{"compound": "(110) surface of molybdenum with a 2×1 superstructure of oxygen in threefold hollows at half-monolayer coverage", "system": "surface Mo atom (bonded to O and 10 Mo, and to N of the adsorbate; 1.2 Å below the adsorbate-free surface's top heavy atom) beside adsorbed atomic N, coverage 0.89 per nm²", "method": "RPBE ΔSCF on r2SCAN+rVV10 geometries", "core-level Mo 3d5/2 binding energy (from the Fermi level, calibrated to one measured line) [eV]": 228.11, "core-level Mo 3d5/2 binding-energy shift (relative to the substrate's own line) [eV]": 0.21}